DFT results

Task: estimate the BEEF-vdW result for InAl2B2As5 (#8) (remark: doubtful: it includes the strain energy of another functional's geometry).
Answer: formation enthalpy -0.04 eV/atom

Task: estimate the r²SCAN+rVV10 result for SnGeSi6 (#38).
Answer: calculated electronic gap between occupied and empty levels 0.169 eV

Q: What does HSE06 give for W2Pt3Pd (Pmm2)?
A: The DOS within ~0.2 eV of EF is 0.420 states/eV per atom.

Q: What does LAK give for the (110) surface of Na2LiRhH6 (Fm-3m) (10.2 Å film)?
A: The valence band maximum below the vacuum level is 5.72 eV.

Q: What does HSE06 give for La substituting for Y (La_Y) (next to 2 Au and 4 Se) in yttrium gold selenide (Y5AuSe4) (#87) (1 in 20)?
A: The DOS within ~0.4 eV of EF is 0.351 states/eV per atom.

Q: What does r²SCAN give for Zr substituting for W (Zr_W) in tungsten trioxide (#113) (1 in 8)?
A: The lattice parameter along the a axis is 7.653 angstrom, the lattice constant c is 3.920 angstrom, the average bond length at the dopant site (6 nearest neighbors) is 2.060 angstrom and the relative change in volume per atom is 2.909 %.

Q: What does HISS give for the neutral He interstitial (He_i) in yttrium silicide (Y3Si2) (#127) (30-atom cell)?
A: The DOS within ~0.4 eV of EF is 0.590 states/eV per atom.

Task: estimate the r²SCAN result for AgAu3Cu2Sn2 (Pm).
Answer: lattice parameter along the a axis 5.470 angstrom, cell parameter along the b axis 4.149 angstrom and lattice constant c 6.522 angstrom